[r²SCAN+rVV10] C18H10S2 in P2_1/c: electron effective mass = 6.00 electron masses
[r²SCAN+U+rVV10] MnPbTlCl6 in P1: electron mass (at 5° from b) = 1.2 m_e, electron mass (at 20° from a) = 9.9 m_e, electron mass (at 19° from the normal to the ab plane) = 19 m_e
[r²SCAN+rVV10] C4H21NO6 in P21/m: elastic constant (C46) = 0.0 GPa
[r²SCAN+U] PuInRb2Cl6 in P2_1/c: electrons per atom (filled shells, Pu 5f) = 5.2, band centre from the valence band top (filled shells, Pu 5f) = -0.58 eV, electrons per atom (filled shells, Cl 3p) = 5.5, band centre from the valence band top (filled shells, Cl 3p) = -2.73 eV